{"formula": "alpha-cristobalite germanium dioxide", "case": "phosphorus atom occupying a germanium lattice site (P_Ge), 1 out of 8", "xc": "DFT-LDA", "energy of substitution [eV]": 0.32}
{"formula": "CsClF2", "sg": "C2/m", "case": "(100) surface, 12.5 Å film", "xc": "HSE06 hybrid DFT", "calculated bandgap [eV]": 5.74}